DFT results

When BrCs2F6Te (Fm-3m) is calculated with optB88-vdW, the average volume per atom is 24.6 A^3/atom.